DFT results

An O atom (neighbours Ga at 1.86 Å (which has 4 O), Ga at 1.94 Å (5 O), Zn at 2.10 Å (4 O)) in amorphous Ga-Zn oxide (Ga:Zn = 1:2) (defect-free, quenched sample 6, 1 eV broadening, energy scale calibrated to ZnO's measured peak) was studied in r2SCAN with half a core hole (remark: such values missed their lab check; a learned potential made the glass), where its O K-edge XANES onset energy at σ = 0.25 Mb equals 532.23 eV, its center of mass of the O K-edge XAS spectrum between 528 and 548 eV equals 538.72 eV, its 1st peak energy in O K-XANES (of 3 peaks) equals 534.9 eV, its O K-edge NEXAFS peak energy (2nd peak out of 3) equals 537.2 eV and its O K-edge XANES peak position (peak 3 of 3) equals 542.4 eV. Within HSE06 (relaxed in HSE06) + transition-state theory with r2SCAN prefactors, V_O in amorphous In-Ga-Zn-O (In:Ga:Zn = 3:1:2 at. ratio) (model 5 (168 atoms/cell)) (remark: a learned potential made the glass; not checked against measurements; the highest saddle's energy is only estimated) is found to have a lg(D / cm² s⁻¹) at 100 °C for q = +2 of -15.6, a lg(D / cm² s⁻¹) at 200 °C for q = +2 of -12.5 and a lg(D / cm² s⁻¹) at 300 °C for q = +2 of -10.5. a Pca2_1 HfO₂ (100) slab in vacuum (6 cation layers) (polar axis c, 1×2 cell, bare, 1 Ta for Hf and 1 N for O per 51 Å² cell, dopants in the second cation layer) was studied in LDA on r2SCAN+rVV10 geometries (remark: not checked against measurements; the doped film is only metastable), where its solution energy, taking up monoclinic TaON and giving off monoclinic HfO₂ equals 0.472 eV per Ta and its ΔE_vac(doped) − ΔE_vac(undoped) with ΔE_vac taken as dopant-side face minus far face equals -0.12 eV. Within HSE06 on r2SCAN geometries, a Ga atom (neighbours O at 1.77, 1.82 and 1.92 Å; nearest metal In at 2.65 Å; 3.15 Å from the defect) with the most spin in its sphere at an O vacancy holding one H (charge 0; as H on metal; the missing O was bonded to 1 In and 2 Zn; nearest metals Zn at 1.7 Å, Zn at 2.0 Å, In at 2.3 Å, Zn at 3.0 Å and Zn at 3.1 Å) in amorphous 1:1:2 indium-gallium-zinc oxide (remark: not checked against measurements; a learned potential made the glass; this method's Ga and In couplings were 30 to 70% too small in two measured radicals; the isotropic part lacks core polarization; this form is never the stable one in HSE06) is found to have an isotropic hyperfine parameter for ⁶⁹Ga of 1240 MHz, a principal hyperfine parameter A_ii(⁶⁹Ga), smallest by absolute value of 1166 MHz, a principal ⁶⁹Ga hyperfine coupling constant of intermediate magnitude of 1171 MHz and a principal ⁶⁹Ga hyperfine coupling constant of largest magnitude of 1382 MHz. Within r2SCAN+rVV10, the Hf_Bi defect in rhombohedral Bi₂Te₃ is found to have a nearest-neighbour distance d_NN of Hf (neighbour: Te), charge +1 of 2.91 angstrom and a distance of the Hf atom from the lattice site, charge +1 of 0.22 angstrom. A Cl atom (bonded to Ga of the surface; accepting an H bond from O) of reacted SiMe3Cl (split into C3H10OSi (with OH from the slab, with no bond to the surface) and Cl (on Ga)) on GaN(10-10), with one OH on each top Ga and one H on each top N (coverage 1.01 per nm²) was studied in HSE06 ΔSCF on r2SCAN+rVV10 geometries (remark: not checked against measurements; other products may be lower), where its ΔBE(Cl 2p3/2) relative to gas-phase (CH3)3SiCl (Cl bonded to Si) equals -1.36 eV. Within r2SCAN-D4//ωB97X-D3(BJ), the gas-phase dissociative ionization e⁻ + IrCp(vtms)(CO) → Ir(vtms)(CO)⁺ (rearranged) + Cp + 2 e⁻ (vtms: vinyltrimethylsilane) (remark: not checked against measurements) is found to have a thermodynamic threshold energy at 0 K of 10.54 eV. Within LAK on r2SCAN geometries, β-Ga2O3 (C2/m) with B on 1.67% of the Ga sites (6.3×10²⁰ cm⁻³) (periodic array of neutral dopants, site beside 4 O, at the undoped r2SCAN lattice, site symmetry m, no spin-orbit coupling) (remark: not checked against measurements) is found to have a calculated host bandgap before doping of 3.245 eV. Within LDA on r2SCAN+rVV10 geometries, a shorted capacitor of tetragonal (P4mm) PbZr0.5Ti0.5O3 (001) between Au(001) electrodes (17 cation planes thick, ending in PbO, ordered alloy, fcc Au strained to fit the film, abrupt single-domain model) (remark: the same calculation in r2SCAN+rVV10 missed its lab check; includes any change in the interface's bonding) is found to have a ΔΦ_B for electrons (P away from electrode − P toward electrode) of 1.10 eV. initially bare Si(111), with adatoms and rest atoms (2×2), after adsorbing 10.4 I per nm² (1.53 nm² cell) was studied in r2SCAN+rVV10 (remark: a rebuilt layer, which a real surface needn't reach), where its Bader charge before modification (mean), lifted surface Si bonded to 4 added I equals 0.13 e and its average Bader atomic charge after the modification, for lifted surface Si bonded to 4 of the added I equals 1.41 e. The Zr_Ti defect in hexagonal AlCTi₂ [P6₃/mmc, hexagonal] was studied in r2SCAN meta-GGA (remark: not checked against measurements), where its heat of solution of zirconium (references: bulk Zr and bulk Ti) equals 0.46 eV. Within r2SCAN meta-GGA, one N atom captured by the Mo monovacancy in hexagonal MoP [P6̄m2, hexagonal] (3 P and 1 Mo around the nitrogen atom) is found to have a closest N-P contact of 1.79 angstrom, a closest N-Mo contact of 2.17 angstrom and a distance from N to the nearest ideal Mo lattice site (vacant) of 1.17 angstrom. Within r2SCAN meta-GGA, an O atom (bonded to 3 In and 1 Zn; 2.72 Å from the defect) at interstitial H (charge -1; as H on metal; nearest metals Zn at 1.9 Å, In at 2.0 Å, Zn at 2.1 Å, Zn at 2.8 Å and In at 3.3 Å) in amorphous oxide of In and Zn in the atomic ratio 2:1 (remark: such values missed their lab check; a learned potential made the glass; usually not the lowest form at this charge) is found to have an electric quadrupole coupling constant C_Q of the O-17 nucleus of -2.19 MHz and a η_Q of 0.73. the complex formed between W(CH₃)₆ and CH₃ prior to the gas-phase abstraction yielding W(CH₂)(CH₃)₅ and CH₄ (total electron spin 1/2) was studied in ωB97X-D3(BJ), where its scissile C–H bond distance equals 1.10 angstrom, its C-H Mayer bond order (bond broken by the reaction) equals 0.95, its C–H distance (bond formed in the reaction) equals 2.85 angstrom and its Mayer bond order of the C–H bond formed in the reaction equals 0.00. Within r2SCAN+rVV10, an F atom (in F5W; bonded to W; one of 5 alike) of reacted WF6 (split into F5W (on N) and F (on Si)) on amorphous Si3N4 with 4.3 F and 4.3 NH per nm² (coverage 0.86 per nm²) (remark: one small patch, and a learned potential made the glass; the surface is metastable, as it has a lower form; other products may be lower) is found to have a F-W bond distance of 1.84 angstrom and a vertical position with respect to the top non-H surface atom prior to adsorption of 1.5 angstrom. Within r2SCAN+rVV10//rev-vdW-DF2, Ni(EtCp)2 adsorbed on Al/Ni-terminated NiAl(110) precovered with 11.0 H per nm² (1.64 nm² cell) (remark: the same calculation in rev-vdW-DF2 missed its lab check on clean surfaces) is found to have an energy of adsorption (negative = exothermic) of -0.90 eV and a ΔE_ads relative to the clean surface (positive = weaker adsorption) of 0.13 eV. Chromium diffusing interstitially in cubic SZn (path: the lowest for long-range travel, charge +1) was studied in GGA-PBEsol (remark: not checked against measurements), where its migration barrier E_m equals 0.59 eV, its migration volume (positive if pressure raises the barrier) equals 4.7 Å^3, its ∂E_m/∂ε_biax in the (001) plane, tensile strain positive equals -18 meV/%, its (∂E_m/∂ε)_min over orientations, uniaxial stress along [110], tension positive equals -20 meV/% and its largest (most positive) strain coefficient of the migration energy among orientations, under uniaxial tension along [110] equals 1 meV/%. Within r2SCAN + a Boltzmann size-effect model, Pd3Be [Cmcm] ((011) top surface, current in that plane and perpendicular to [100], single crystal with fully diffuse surfaces) (remark: not checked against measurements; its bulk resistivity comes from a calculation that missed its lab check) is found to have a 295 K resistivity of a 5 nm-thick film of 14.5 μΩ cm, a 295 K resistivity of a 10 nm-thick film of 10.9 μΩ cm and a 295 K resistivity of a 20 nm-thick film of 8.74 μΩ cm. Al–N(CH₃)₂ bond scission in adsorbed Al(N(CH₃)₂)2(EtCp) giving Al(N(CH₃)₂)(EtCp)* + N(CH₃)₂* on CoAl(110) with mixed Al/Co termination was studied in harmonic transition-state theory on rev-vdW-DF2 (remark: this method missed its lab check on barriers; an adsorbate's ring lies on the surface, and has nearly left its metal), where its log₁₀ of the forward rate constant k_f (s⁻¹) at 200 °C equals 2.5, its log₁₀ of the forward rate constant k_f (s⁻¹) at 300 °C equals 4.2, its log₁₀ of the forward rate constant k_f (s⁻¹) at 400 °C equals 5.4 and its log10 k_b (s⁻¹ per site, unit coverages) at 300 °C equals 3.0. the protolytic elimination of CH₃CHCH₂ from Ni(CH₂CHCH₂)₂ + PH₃ to form Ni(CH₂CHCH₂)(PH₂) in the gas phase was studied in ωB97M-V//ωB97X-D3(BJ) (remark: this method missed its lab check on transition metals' reaction enthalpies), where its enthalpy change of the reaction at 298 K equals 67.4 kJ/mol, its Gibbs free energy of reaction at 100 °C and 1 bar equals 46.5 kJ/mol, its Gibbs free energy of reaction at 200 °C and 1 bar equals 41.1 kJ/mol, its Gibbs free energy of reaction at 300 °C and 1 bar equals 35.7 kJ/mol and its Gibbs free energy of reaction at 400 °C and 1 bar equals 30.4 kJ/mol. An H atom (neighbours Ga at 1.69 Å (which has 3 O), In at 1.92 Å (4 O); nearest O at 2.68 and 2.74 Å) at an O vacancy with one H 3.2 Å away (charge -1; as H on metal; the missing O was bonded to 3 In and 1 Ga; the metals nearest to the vacant site are Zn at 1.4 Å, In at 1.8 Å, In at 2.3 Å, Ga at 3.0 Å and Ga at 3.5 Å) in reduced-density amorphous InGaZnO₄ (ρ = 5.53 g cm⁻³) was studied in HSE06 on r2SCAN geometries (remark: such values missed their lab check, which had only other elements; a learned potential made the glass; metals trap two of the electrons, and in HSE06 such forms are almost never as stable as charge +1; includes a lasting rearrangement of the glass), where its ²H quadrupole coupling constant C_Q equals 0.065 MHz and its η_Q equals 0.35. a near-interface Si dangling bond backed by three Si, HfSiO₄ on Si(001) (0.5 Å into the Si from interface 2, the lower (001) face of Si against HfSiO4, total charge 0, reaction: Si• + HCl → Si-Cl + H) was studied in r2SCAN meta-GGA (remark: one path at one site in one model; a route with other bond changes is lower; the released atom ends up bonded, not free; not checked against measurements), where its energy at the top of the minimum-energy path relative to the unreacted neutral dangling bond and isolated HCl equals 0.74 eV. the tetragonal (P42/nmc) phase of HfO₂ doped with Be on 3.12% of cation sites, with 1.56% of the O sites vacant for charge compensation (epitaxial constraint: polar phase (001), biaxial strain 0%, orientation of lowest energy for this phase, 1 SQS, Hf₃₁BeO₆₃) was studied in DFT-LDA (remark: the same calculation in r2SCAN+rVV10 missed its lab check; the tetragonal cell is distorted, and is tetragonal only on average), where its energy relative to the polar orthorhombic Pca2_1 film equals 25.4 meV per formula unit. The Be_Ga-Hᵢ complex in CuAu-type In₀.₅Ga₀.₅As (In and Ga in alternate (001) planes (the real alloy is mostly random), charge 0, atom: Be with 3 As at 2.22 to 2.25 Å, part of the defect) was studied in r2SCAN meta-GGA, where its Be Bader charge q (ground state) equals 1.55 e.